Computed values

CoNi2Al3 in P4/mmm / PBEsol+DMFT / largest lasting moment of a d shell in the paramagnet 0.153 μB / largest instantaneous moment of a d shell 1.325 μB / mass enhancement of the quasiparticles 1.232
ordered Sc3Zr0.5Ti0.5 in Pmm2 / DFT (r2SCAN) / density of states within about 0.2 eV of the Fermi level 1.179 states/eV per atom / spin polarisation near the Fermi level -35.34 %
TaCo2 in Fd-3m, +1.5% biaxial strain parallel to (001) / DFT (r2SCAN) / calculated band gap 0.0 eV
WRu4Al3 in I4/mmm / DFT (r2SCAN) / volume 14 Å³/atom
SrRuNi3O8 in R-3m / hybrid DFT (HSE06) / largest spin moment on one atom 2.148 μB
CsMnFeO6 in P-31c / PET-OMat-S (machine-learned potential) (remark: not the ground state) / volume 16 Å³/atom
MgCr5O8 in F-43m / DFT (PBEsol) / volume 10 Å³/atom
PtAu4Cu3 in Pmmm / EAM (force field) / shear modulus (Hill average) 41.30 GPa / Young's modulus (Hill average) 113.6 GPa / Poisson's ratio (Hill average) 0.376 / longitudinal speed of sound in a polycrystal 3.535 km/s / transverse speed of sound in a polycrystal 1.578 km/s / elastic Debye temperature 216.4 K
CaAl2Te4 in I422, +3% biaxial strain parallel to (110) / PET-OMAD-S (machine-learned potential) / volume 32 Å³/atom
ZrCrP in Pnma / DFT (r2SCAN) / lattice constant a 6.447 Å / lattice constant b 3.739 Å / lattice constant c 7.657 Å / density 6.268 g/cm³ / mean distance to the nearest neighbour 2.528 Å
ordered Mg0.25Cd0.5Hg0.25S in P3m1, with the lattice vectors of MgCd2HgSe4 / PBE0 / calculated smallest direct gap 2.129 eV
CsSe3 in P-1, under uniaxial strain of +0.8% in the [001] direction / DFT (r2SCAN) (remark: doubtful) / hole mass (harmonic mean over directions) 2.366 m_e
C4H5Cl3O3 in P-1, at p = 6 GPa / N12-SX / calculated smallest direct gap 6.122 eV
TiZr2C2 in Immm / SevenNet-0 (machine-learned potential) / lowest optical phonon at the zone centre (negative if imaginary) 160.6 cm⁻¹
C6H4ClNO in P21, +2% biaxial strain parallel to (100) / r2SCAN+D3(BJ) / longest distance from N to its first shell of neighbours 1.220 Å / strain normal to the (100) plane -0.885 %
Sn4CGe3 in P3m1 / SevenNet-l3i5 (machine-learned potential) / formation energy 0.4 eV/atom